Calculated properties

| compound | space group | method | shear modulus [GPa] | modulus of elasticity [GPa] |
|---|---|---|---|---|
| InZr3S6 | P-31m, #162 | r2SCAN meta-GGA | 17 | 43 |
| HgIn2SnSe2S4 | I41/amd, #141 | r2SCAN+rVV10 | 18 | 48 |
| lithium selenoindate | P-4m2, #115 | r2SCAN+rVV10 | 15 | 41 |
| Ba23GeSb8(BO3)8 | P3m1, #156 | r2SCAN meta-GGA | 25 | 62 |
| PdIn | C2/m, #12 | r2SCAN meta-GGA | 44 | 117 |
| MnRh2ZnSb | P3m1 | r2SCAN meta-GGA | 52 | 138 |
| divanadium pentoxide | P4/n, #85 | r2SCAN+U | 31 | 69 |
| LiNi3Al2 | P-3m1, #164 | r2SCAN meta-GGA | 42 | 115 |
| Na2Nb2As2O | I4/mmm, #139 | GGA-PBEsol | 45 | 113 |
| CdAu2O4 | I41/a, #88 | r2SCAN meta-GGA | 50 | 132 |
| CsRbMg2P2 | P4/nmm, #129 | r2SCAN meta-GGA | 19 | 45 |
| Mg6TiSe8 | Fm-3m, #225 | r2SCAN+rVV10 | 39 | 96 |
| ZrTiFeNiSb2 | R3m, #160 | r2SCAN+rVV10 | 81 | 206 |
| NaNi2SbAs2 | P63/mmc | r2SCAN meta-GGA | 22 | 58 |
| BiIn2O2F5 | Pnma, #62 | r2SCAN+rVV10 | 35 | 93 |
| Th2GeAs | R-3m, #166 | r2SCAN meta-GGA | 54 | 138 |
| Ca2Fe6O11 | R32 | r2SCAN+U | 54 | 145 |
| Ag3ReO6 | R-3, #148 | r2SCAN meta-GGA | 29 | 81 |
| AlGe2As | Pmm2 | r2SCAN+rVV10 | 48 | 119 |
| RbTiO2 | R-3m, #166 | DFT-LDA | 85 | 211 |
| Ag11Cd6HfSn5MoTe12Se12 | P1, #1 | r2SCAN+rVV10 | 9 | 24 |
| Cu2MgSiTe4 | Pc, #7 | r2SCAN+rVV10 | 22 | 58 |
| WTe | P63/m, #176 | r2SCAN+rVV10 | 13 | 34 |
| Pd5Cd | C2/m | r2SCAN meta-GGA | 44 | 122 |